[ωB97X-D3(BJ)] intermediate of the gas-phase ligand exchange Cu(hfac)(cod) + BH3 → CuH(cod) + BH2OC(CF3)(CHC(CF3)(O)), singlet, with both the old and the new bonds; cod: 1,5-cyclooctadiene, hfac: hexafluoroacetylacetonate: B–O separation for the bond created by the reaction = 1.54 Å, B-O Mayer bond order (bond formed by the reaction) = 0.74